barium iron niobate (Ba2FeNbO6) [No. 123], Cl at the O position (next to 1 Fe and 1 Nb), doped with 16.7% chlorine | DFT (r2SCAN) (remark: not the ground state) | lattice parameter a: 4.030 Å | unit-cell edge length c: 10.01 Å | relative variation of the volume per atom: 20.99 %